Computed values

Pb2CdBeS4 [P3m1]
functional: r2SCAN
conduction-band effective mass: 1.01 m_0

C6H12N4O8Si [P-1, no. 2]
functional: rVV10
remark: without LO-TO splitting
highest-frequency Γ mode without LO–TO splitting: 3218 cm-1